Simulation summary

Crystal & Space group & System & Theory & Result \\
\hline
HgN$_{2}$ & C2/m, No. 12 & - & DFT (LDA) & directionally averaged hole effective mass (harmonic mean) 0.480 m_0 \\
Ag2Al2STeSe2 & C2 & +1% biaxial strain in the (001) plane, other dimensions held & DFT-HSE06 & theoretical E$_{g}$^dir 2.252 eV \\
ScAu$_{2}$Sn & P4/mmm, No. 123 & - & DFT-PBEsol & mean atomic volume 19.1 Å3/atom \\
In$_{4}$AlAs$_{3}$Sb$_{2}$ & R3m, No. 160 & (0001) biaxial strain, ε = -1.5% & DFT-HSE06 & theoretical E$_{gap}$ 0.00 eV \\